Zn3CdSe3Te [Ima2] | GAM | E_form -0.5 eV/atom